Computed values

| compound | symmetry | method | absorption cross section per particle volume (C_abs/V) for a small sphere immersed in water, 400 to 700 nm [μm²/μm³] | absorption cross section per particle volume (C_abs/V) for a small sphere immersed in water, 700 to 1350 nm [μm²/μm³] |
|---|---|---|---|---|
| PdAl2 | I4/mmm | r2SCAN | 13 | 4.0 |
| InScY2 | No. 123 | r2SCAN | 25 | 5.1 |
| Tb5Ge3B | P63/mcm | r2SCAN | 17 | 6.9 |
| SnPt6Ba2B | No. 166 | r2SCAN | 20 | 4.6 |